DFT results

Task: estimate the DFT-HSE06 result for BaCuNiF6 (C2).
Answer: net magnetization 0.33 Bohr magnetons per atom

Task: estimate the DFT (LDA) result for a (110) film of Co2Pt2NiAl (about 8 Å thick).
Answer: net magnetization 0.57 Bohr magnetons per atom

Task: estimate the v2-sregTM result for TaMn2S6 (C2/m) (remark: doubtful: the k-mesh, or the interpolation on it, may be too coarse).
Answer: net magnetization 0.58 Bohr magnetons per atom

Q: What does DFT-r2SCAN give for the (101) Rh4CoAl5 surface (P4/mmm) (slab thickness = 11.6 Å)?
A: The net magnetization is 0.08 Bohr magnetons per atom.

Q: What does vdW-DF give for the (100) Co3Ni2O8 surface (C2/m) (slab thickness = 13.3 Å)?
A: The net magnetization is 0.30 Bohr magnetons per atom.

Q: What does vdW-DF-cx give for the (100) surface of MoIr2Co (I4/mmm) (5.7 Å film)?
A: The net magnetization is 0.34 Bohr magnetons per atom.

Task: estimate the PBEsol+SOC result for the (010) surface of Co4Ni (Immm) (3.5 Å film).
Answer: net magnetization 1.58 Bohr magnetons per atom

Q: What does DFT (LDA) give for BaRuTeO6 (P312)?
A: The net magnetization is 0.22 Bohr magnetons per atom.